According to transition-state theory on r²SCAN+rVV10, the reaction SiMe3Cl → SiMe3* + Cl* (SiMe3Cl = chlorotrimethylsilane) on pristine Cu(111) (surface cell area 0.88 nm², p = 10 Pa) (remark: this method missed its lab check on sticking probabilities; the product can fall back, so it assumes a further step that takes 1 s) has a log10 of the net rate per site in s⁻¹, ignoring competing reactions (150 °C) of -4.7, a log10 of the net rate per site in s⁻¹, ignoring competing reactions (250 °C) of -3.7, a log10 of the net rate per site in s⁻¹, ignoring competing reactions (350 °C) of -4.3 and a log10 of the net rate per site in s⁻¹, ignoring competing reactions (450 °C) of -5.3.